DFT results

formula, symmetry, system, functional, result
Ba12HgO18Pt5, P-1, -, HSE06, average volume per atom 17.8 Å^3/atom
C3MoZr2, C2/m, -, r²SCAN, average volume per atom 12.0 Å^3/atom
Ru2Al3, I4/mmm, -, r²SCAN, ΔEf -0.77 eV per atom
W3PtC2, P-6m2, -, r²SCAN, average volume per atom 12.2 Å^3/atom
RhSe8Ti4, P-3m1, (0001) surface plane, RPBE, ΔE_H (RPBE) 0.13 eV
AgBe2Au3O8, P21/m, -, r²SCAN+rVV10, theoretical density 8.35 g/cc; ΔE vs. competing phases 45 meV atom⁻¹; cohesive energy Ec 4.20 eV per atom
ZnCoSe2, I-42d, -, r²SCAN+rVV10, magnetic moment per atom 0.00 μ_B/atom
O4RhV, Cmcm, (201) surface plane, r²SCAN+U, E_surf 1.39 J/m^2
Fe2Ni6O9, R-3, -, HSE06, average volume per atom 9.6 Å^3/atom
Ge6Pt11, Amm2, (102) surface plane, r²SCAN, E_surf 1.25 J/m^2
Ga2Ni2Pt7Zn7, Cmmm, "(221) surface plane, non-spin-polarized", r²SCAN, E_surf 1.47 J/m^2
O48PdSi16Ti7, P1, -, r²SCANh, average volume per atom 11.6 Å^3/atom